DFT results

| formula | symmetry | system | method | remark | result |
|---|---|---|---|---|---|
| In12 Mg1 Sn3 | P4/mmm | neutral antisite Mg on the In sublattice (site 4 of 5), 32-atom host supercell, chemical potentials taken from the elemental phases | SG4 | doubtful: it includes the strain energy of another functional's geometry | ΔE_f -0.08 eV |
| Pd6SnTe2 | P-62m | - | SevenNet-l3i5 (machine-learned potential) | - | C44 18.66 GPa; ν_H 0.430; polycrystalline longitudinal elastic wave velocity v_l 3.880 km/s; speed of sound (shear waves, polycrystal) 1.361 km/s; Debye temperature derived from elastic moduli 176.0 K |
| Ti2Se3 | P21/m | - | GAM | - | computed VBM–CBM gap 0.00 eV |
| Ga1 In2 La3(10-10) | P-3m1 | 18.8 Å thin film | HSE06 | - | electronic DOS in a window of about ±0.2 eV centered on the Fermi energy 0.369 states/eV per atom |
| Pb1 Po2 Sn1(11-20) | R-3m | 6.9 Å thin film | HSE06 | - | work function Φ 4.43 eV |
| K2IrCl2Br4 | C2/m | (110) surface, 11.5 Å film | r²SCAN | - | total magnetic moment per atom 0.11 μB per atom |
| Ca2MnPd3As4 | P-4m2 | neutral Mn-on-Pd antisite (4-fold site), 30-atom cell | r²SCAN | - | mean outward relaxation of the nearest neighbours around the defect -0.036 Å; maximum host-atom displacement 0.101 Å |
| ScAgTe2 | R3m | (11-20) surface, 6.3 Å film | HISS+SOC | - | computed min. direct gap 1.971 eV |